compound & symmetry & system & functional & average DOS within approximately ±0.4 eV of the Fermi level [states/eV per atom] \\
\hline
NbNiCuAl & F-43m & neutral Al-on-Nb antisite, 32-atom cell & r2SCAN+rVV10 & 0.421 \\